{"compound": "amorphous InGaZnO4 with a surface OH concentration of 6.9 per nm²", "system": "reaction O-In(NMe2)2* + H2O → O-In(NMe2)(OH)* + HNMe2 (co-reactant's ligand exchange; following O-H* + In(NMe2)3 → O-In(NMe2)2* + HNMe2; the grafted In is bonded to one O and one OH of the surface), 1.16 nm² cell", "method": "HSE06-D3(BJ)//r2SCAN+rVV10", "remark": "r2SCAN+rVV10 missed its lab check on barriers; a barrierless path may exist; one patch of a glass that a learned potential made", "activation barrier (from the adsorbed state) [eV]": 0.35, "transition-state energy (relative to the separated reactants) [eV]": -0.31, "reverse barrier (from the adsorbed products) [eV]": 1.05, "overall barrier (largest rise from any state to a later one, desorption included) [eV]": 1.37}
{"compound": "OH-terminated amorphous SiO2 (4.1 OH nm⁻²)", "system": "reaction [CH3O3S]* + MoCl5 → Cl* + [CH3O3S]MoCl4 at a full inhibitor layer of methanesulfonic acid (bound by MeSO3H + OH* → CH3SO3* + H2O; 3.4 per nm²), less one molecule per cell,, 1.45 nm² cell, gas at 10 Pa", "method": "transition-state theory on rev-vdW-DF2//r2SCAN+rVV10", "remark": "not checked against measurements; a higher saddle may lie on the way; from a constrained structure, not a true saddle; one patch of a glass that a learned potential made; the slab has a lower form; with estimated vibrations", "Arrhenius activation energy of the reaction from the adsorbed state (400 °C) [eV]": 1.31, "log10 of the rate constant of the reaction from the adsorbed state in s⁻¹ (400 °C)": 3.4, "log10 of the reverse rate constant in s⁻¹ (400 °C)": 7.7, "log10 of the reaction probability per collision (400 °C)": -9.0}
{"compound": "Si(100)-2×1 slab with the dangling bond of every dimer atom saturated by one H", "system": "reaction Si-H* + AlMe2Cl → Si-AlMeCl* + CH4 (ligand exchange on a hydrogen-ended surface), 1.18 nm² cell", "method": "transition-state theory on HSE06-D3(BJ)//r2SCAN+rVV10 with a CCSD(T) cluster correction", "remark": "not checked against measurements", "log10 of the rate constant of crossing the barrier in s⁻¹ (from the adsorbed state, 300 °C)": -0.5, "log10 of the rate constant of crossing the barrier in s⁻¹ (from the adsorbed state, 400 °C)": 1.3}
{"compound": "(110) surface of molybdenum with a 2×1 superstructure of oxygen in threefold hollows at half-monolayer coverage", "system": "surface O atom (bonded to 3 Mo, and to S of the adsorbate; 0.2 Å above the adsorbate-free surface's top heavy atom) beside reacted SF6 (split into F3S (on O) and 3 × F (on Mo)), coverage 0.89 per nm²", "method": "r2SCAN on r2SCAN+rVV10 geometries", "remark": "other products may be lower", "Bader charge of O (ground state) [e]": -1.11, "Bader charge of O (with the core hole, counting its charge) [e]": -0.74}
{"compound": "reaction Ru(tmm)(CO)3* → Ru(CH2C(CH)CH2)(CO)3* + H* on Ru(0001) precovered with 3.8 NH per nm²", "system": "1.59 nm² cell, tmm: trimethylenemethane", "method": "harmonic transition-state theory on rev-vdW-DF2", "remark": "this method missed its lab check on clean surfaces' barriers; an adsorbed state may be short-lived; may be too fast, as any rise to the separated fragments isn't counted", "log10 of the forward rate constant in s⁻¹ (200 °C)": 10.1, "log10 of the forward rate constant in s⁻¹ (300 °C)": 10.5, "log10 of the forward rate constant in s⁻¹ (400 °C)": 10.9}